{"formula": "pristine α-Al2O3(0001)", "case": "surface Al atom (bonded to 5 O; 0.7 Å below the adsorbate-free surface's top heavy atom) beside reacted GaMe3 (split into CH3Ga (on O) and 2 × CH3 (on Al)), θ = 0.73 nm⁻²", "xc": "r2SCAN+rVV10", "remark": "other products may be lower", "minimum Al–O bond length [Å]": 1.72, "maximum Al–O bond length [Å]": 2.12}
{"formula": "hydroxylated α-cristobalite SiO2(101) (single silanols, 4.9 OH/nm²)", "case": "Al atom (in C9H23Al2O2; bonded to 2 O and 2 C) of the adsorbed product of the step O-SiMe3* + [AlMe2(OiPr)]2 → O-Al2Me3(OiPr)2* + SiMe4 (earlier: SiMe3(NMe2) binds at O-H and loses NMe2 as HNMe2), θ = 0.61 nm⁻²", "xc": "r2SCAN+rVV10", "remark": "the product may have lower forms", "minimum Al–O bond length [Å]": 1.85, "maximum Al–O bond length [Å]": 1.86, "minimum Al–C bond length [Å]": 1.95, "maximum Al–C bond length [Å]": 1.96, "vertical position with respect to the top non-H surface atom prior to adsorption [Å]": 2.7}